First-principles data

DFT-r2SCAN predicts that ZrTiCu4 (P4/mmm) has a ρ × λ (worst axis) of 57.6 ×10⁻¹⁶ Ω m² and a spin polarization of the current of -28 %.
r2SCAN+rVV10 predicts that Y2BiSb (R-3m) has a ρ × λ (worst axis) of 71.9 ×10⁻¹⁶ Ω m².